First-principles data

- SnZn4S3Se2 (Imm2, No. 44): DFT (r2SCAN) formation enthalpy -0.73 eV per atom
- Y4Sb3S (Pmm2, No. 25): WC (remark: doubtful: it includes the strain energy of another functional's geometry) formation enthalpy -1.34 eV per atom